formula	symmetry	theory	density [g/cm³]	energy above competing phases [meV/atom]	states at Fermi level [per eV per atom]
PrPd2As2	I4/mmm	r²SCAN	8.67	28	0.28